Computed values

With DFT (r2SCAN), we obtain for Nb2ZnAl3 (R-3m, #166) a crystallographic density D_x of 5.966 g/cm^3, a ⟨d_NN⟩ of 2.656 Å, an a of 5.135 Å, a c of 12.14 Å and a mean distance d_avg of the 6 nearest atoms from the Zn site of 2.509 Å.

Calculations on RbNbO3 (P4mm, #99) with hybrid DFT (HSE06) yield a crystallographic density D_x of 4.548 g/cm^3, a ⟨d_NN⟩ of 2.082 Å, an a of 3.802 Å, a c of 5.717 Å and a mean distance d_avg of the 8 nearest atoms from the Rb site of 2.945 Å.

With DFT (r2SCAN), we obtain for In5GaNAs5 (Cm, #8) a crystallographic density D_x of 5.708 g/cm^3, a ⟨d_NN⟩ of 2.423 Å, an a of 21.38 Å, a cell length b of 4.139 Å, a c of 7.208 Å and a lattice parameter β (conventional cell) of 109.6 degrees.

Calculations on SrClI (C2/m, #12) with r2SCAN+D3(BJ) yield a crystallographic density D_x of 3.823 g/cm^3, a ⟨d_NN⟩ of 3.034 Å, an a of 11.46 Å, a cell length b of 4.776 Å, a c of 8.147 Å and a lattice parameter β (conventional cell) of 103.1 degrees. Measurements on SrClI (phase not stated) find a density of 4.1 g/cm³ (Eu2+-doped).

With DFT (r2SCAN), we obtain for Zr3SiP (Cmcm, #63) a crystallographic density D_x of 5.569 g/cm^3, a ⟨d_NN⟩ of 2.554 Å, an a of 3.705 Å, a cell length b of 11.57 Å, a c of 9.259 Å and a mean distance d_avg of the 6 nearest atoms from the P site of 2.531 Å.

With DFT (r2SCAN), we obtain for defect chalcopyrite CdAl2Te4 a crystallographic density D_x of 4.859 g/cm^3, a ⟨d_NN⟩ of 2.666 Å, an a of 6.244 Å, a c of 11.87 Å and a mean distance d_avg of the 3 nearest atoms from the Te site of 2.707 Å. Measurements on CdAl2Te4 (I-4) find a density of 5.1 g/cm³ (defect chalcopyrite, structure assignment uncertain) and a = 6.011, c = 12.21 Å (defect chalcopyrite (uncertain), 298 K).

Calculations on Gd2S3-type Sc2O3 with hybrid DFT (HSE06) yield a crystallographic density D_x of 4.443 g/cm^3, a ⟨d_NN⟩ of 2.087 Å, an a of 5.590 Å, a cell length b of 3.044 Å, a c of 12.12 Å and a smallest separation between any scandium atom and another atom of 2.044 Å. When Sc2O3 (Ia-3) is measured, the density is 3.86 g/cm³ (calculated theoretical (pore-free) density).

Calculations on Lu6P2SbAs3 (Cm, #8) with DFT (r2SCAN) yield a crystallographic density D_x of 8.765 g/cm^3, a ⟨d_NN⟩ of 2.807 Å, an a of 20.95 Å, a cell length b of 4.009 Å, a c of 6.972 Å and a lattice parameter β (conventional cell) of 109.4 degrees.

With hybrid DFT (HSE06), we obtain for Rb3KCu2As2 (Pm, #6) a crystallographic density D_x of 3.860 g/cm^3, a ⟨d_NN⟩ of 2.926 Å, an a of 6.367 Å, a cell length b of 6.124 Å, a c of 6.622 Å and a lattice parameter β (conventional cell) of 107.5 degrees.

Calculations on HfZrIr2Co2Tl2 (P-4m2, #115) with DFT (PBEsol) yield a crystallographic density D_x of 14.98 g/cm^3, a ⟨d_NN⟩ of 2.766 Å, an a of 4.520 Å, a c of 6.407 Å and a mean distance d_avg of the 8 nearest atoms from the Tl site of 2.770 Å.

Calculations on SrSn2NiF8 (P2/m) with DFT (PBEsol) yield a crystallographic density D_x of 4.467 g/cm^3, a ⟨d_NN⟩ of 2.165 Å, an a of 5.312 Å, a cell length b of 7.057 Å, a c of 5.315 Å and a lattice parameter β (conventional cell) of 91.43 degrees.

With DFT (r2SCAN), we obtain for HfSn2ZrS8 (C2/m, #12) a crystallographic density D_x of 4.462 g/cm^3, a ⟨d_NN⟩ of 2.552 Å, an a of 12.80 Å, a cell length b of 7.343 Å, a c of 7.339 Å and a lattice parameter β (conventional cell) of 124.5 degrees.

With DFT (r2SCAN), we obtain for SrRuFeO6 (P-31m, #162) (remark: not the ground state) a crystallographic density D_x of 4.818 g/cm^3, a ⟨d_NN⟩ of 1.953 Å, an a of 5.068 Å and a c of 10.55 Å.

Calculations on Pd5AuBi (P4/mmm, #123) with DFT (r2SCAN) yield a crystallographic density D_x of 12.55 g/cm^3, a ⟨d_NN⟩ of 2.776 Å, an a of 3.982 Å, a c of 7.831 Å and a mean distance d_avg of the 8 nearest atoms from the Bi site of 2.760 Å.

Calculations on AlBiS (Cmc2_1, #36) with DFT (r2SCAN) yield a crystallographic density D_x of 5.374 g/cm^3, a ⟨d_NN⟩ of 2.436 Å, an a of 3.470 Å, a cell length b of 15.44 Å, a c of 6.182 Å and a mean distance d_avg of the 3 nearest atoms from the S site of 2.305 Å.

With DFT (r2SCAN), we obtain for Ga3Y4BN8 (P3m1, #156) a crystallographic density D_x of 5.008 g/cm^3, a ⟨d_NN⟩ of 1.981 Å, an a of 3.492 Å, a c of 21.59 Å and a mean distance d_avg of the 4 nearest atoms from the Y site of 2.211 Å.

With DFT (r2SCAN), we obtain for La8Cu2Ag (C2/m, #12) a crystallographic density D_x of 6.616 g/cm^3, a ⟨d_NN⟩ of 2.968 Å, an a of 18.87 Å, a cell length b of 5.283 Å, a c of 7.131 Å and a lattice parameter β (conventional cell) of 108.1 degrees.

With hybrid DFT (HSE06), we obtain for LiNbS2 (P-6m2) a crystallographic density D_x of 4.255 g/cm^3, a ⟨d_NN⟩ of 2.513 Å, an a of 3.331 Å, a c of 6.657 Å and a mean distance d_avg of the 14 nearest atoms from the Li site of 3.021 Å.

With DFT (r2SCAN), we obtain for HfPt2 (I4/mmm, #139) a crystallographic density D_x of 18.40 g/cm^3, a ⟨d_NN⟩ of 2.781 Å, an a of 3.432 Å, a c of 8.717 Å and a mean distance d_avg of the 10 nearest atoms from the Pt site of 2.852 Å.

With DFT (r2SCAN), we obtain for Ti2CrIr2CuGa2 (Fmm2) a crystallographic density D_x of 10.93 g/cm^3, a ⟨d_NN⟩ of 2.592 Å, an a of 8.559 Å, a cell length b of 8.576 Å and a c of 12.18 Å.

Calculations on Hg3ZnTe4 (Pc, #7) with DFT (r2SCAN) yield a crystallographic density D_x of 7.254 g/cm^3, a ⟨d_NN⟩ of 2.748 Å, an a of 7.913 Å, a cell length b of 9.142 Å, a c of 7.896 Å and a lattice parameter β (conventional cell) of 109.3 degrees.

Calculations on BiGaSeO6 (P312, #149) with hybrid DFT (HSE06) yield a crystallographic density D_x of 6.986 g/cm^3, a ⟨d_NN⟩ of 1.880 Å, an a of 5.002 Å, a c of 4.978 Å and a mean distance d_avg of the 6 nearest atoms from the Se site of 1.796 Å.

With DFT (PBEsol), we obtain for RbNaCdTe2 (P2/c, #13) a crystallographic density D_x of 4.502 g/cm^3 and a ⟨d_NN⟩ of 3.086 Å.

With DFT (PBEsol), we obtain for Cu2SiSTe2 (I4mm, #107) a crystallographic density D_x of 6.051 g/cm^3, a ⟨d_NN⟩ of 2.427 Å, an a of 3.607 Å, a c of 18.67 Å and a mean first-shell distance at the Cu site of 2.687 Å.

With DFT (r2SCAN), we obtain for Pb3Hg5Te8 (P3m1, #156) a crystallographic density D_x of 6.926 g/cm^3, a ⟨d_NN⟩ of 2.907 Å, an a of 4.651 Å, a c of 33.85 Å and a mean first-shell distance at the Te site of 2.941 Å.

Calculations on Zn2Hg2Se3S (Pm) with hybrid DFT (HSE06) yield a crystallographic density D_x of 6.580 g/cm^3, a ⟨d_NN⟩ of 2.462 Å, an a of 5.878 Å, a cell length b of 4.143 Å, a c of 8.299 Å and a lattice parameter β (conventional cell) of 90.08 degrees.

Calculations on cubic PbHfO3 (Pm-3m) with DFT (r2SCAN) yield a crystallographic density D_x of 10.31 g/cm^3, a ⟨d_NN⟩ of 2.230 Å, an a of 4.119 Å and a smallest separation between any lead atom and another atom of 2.912 Å.

With DFT (PBEsol), we obtain for V2CoPd9 (P4/mmm, #123) a crystallographic density D_x of 11.08 g/cm^3, a ⟨d_NN⟩ of 2.669 Å, an a of 3.816 Å, a c of 11.51 Å and a mean distance d_avg of the 12 nearest atoms from the V site of 2.698 Å.

Calculations on O2ClF (Cc, #9) with HSE06+D3 yield a crystallographic density D_x of 2.134 g/cm^3, a ⟨d_NN⟩ of 1.480 Å and a lattice parameter β (conventional cell) of 116.8 degrees.

Calculations on LiPrS2 (R-3m, #166) with DFT (PBEsol) yield a crystallographic density D_x of 4.236 g/cm^3, a ⟨d_NN⟩ of 2.742 Å, an a of 3.986 Å, a c of 18.11 Å and a mean distance d_avg of the 6 nearest atoms from the Li site of 2.731 Å.

Calculations on Ir7Al (I4/mmm) with DFT (PBEsol) yield a crystallographic density D_x of 20.34 g/cm^3, a ⟨d_NN⟩ of 2.690 Å, an a of 3.816 Å, a c of 15.39 Å and a mean distance d_avg of the 12 nearest atoms from the Ir site of 2.704 Å.

Calculations on SrMgSCl2 (P2/m) with r2SCAN+rVV10 yield a crystallographic density D_x of 2.918 g/cm^3, a ⟨d_NN⟩ of 2.640 Å, an a of 7.034 Å, a cell length b of 3.938 Å, a c of 9.317 Å and a lattice parameter β (conventional cell) of 108.6 degrees.